Calculated properties

(100) Al3AsGa2Sb4 surface (Imm2), 8.7 Å thick layer / DFT (LDA) / E_vac − E_VBM: 4.83 eV